optB86b-vdW on r2SCAN geometries predicts that Cr impurity in cubic NW [Pm3̄m] (rich limits set by the pure elements or spontaneous vacancies, ignoring other compounds) (remark: not checked against measurements) has an activation energy for interstitial diffusion at equilibrium under W-rich conditions, referenced to the most stable site of 5.73 eV and an activation energy for interstitial diffusion at equilibrium under N-rich conditions, referenced to the most stable site of 5.77 eV.
RPBE on r2SCAN geometries predicts that Fe impurity in orthorhombic Si₂Zr [Cmcm] (rich limits set by the pure elements or spontaneous vacancies, ignoring other compounds) (remark: not checked against measurements) has an activation energy for interstitial diffusion at equilibrium under Zr-rich conditions, referenced to the most stable site of 3.70 eV and an activation energy for interstitial diffusion at equilibrium under Si-rich conditions, referenced to the most stable site of 3.70 eV.